Simulation summary

| Crystal | Space group | System | Theory | Remark | Result |
|---|---|---|---|---|---|
| TiC (titanium carbide) | Fm-3m, no. 225 | Ir in solid solution, rich limits from the elemental reference phases or the onset of spontaneous vacancy formation, neglecting secondary compound phases | RPBE on r2SCAN geometries | the same calculation in r2SCAN missed its lab check | activation energy for Ti-vacancy-mediated diffusion at equilibrium under Ti-rich conditions, referenced to the most stable site 9.65 eV; equilibrium activation energy Q for diffusion via C vacancies in the Ti-rich limit, measured from its lowest-energy site 4.44 eV; equilibrium activation energy Q for diffusion via Ti vacancies in the C-rich limit, measured from its lowest-energy site 9.15 eV; activation energy for C-vacancy-mediated diffusion at equilibrium under C-rich conditions, referenced to the most stable site 5.94 eV |
| TiB2 (titanium boride) | P6/mmm, no. 191 | Rh in solid solution, rich limits from the elemental reference phases or the onset of spontaneous vacancy formation, neglecting secondary compound phases | optB86b-vdW on r2SCAN geometries | the same calculation in r2SCAN missed its lab check; may not be converged with the cell's size; this route is in doubt | activation energy for Ti-vacancy-mediated diffusion at equilibrium under Ti-rich conditions, referenced to the most stable site 10.35 eV; equilibrium activation energy Q for diffusion via Ti vacancies in the B-rich limit, measured from its lowest-energy site 6.75 eV |